DFT results

AM05 predicts that a Li-on-Zn substitution (Li(Zn)) in Sr4Zn [#139] (substituted fraction x = 1/5) has a N(E) within ~0.4 eV of EF of 0.931 states/eV per atom.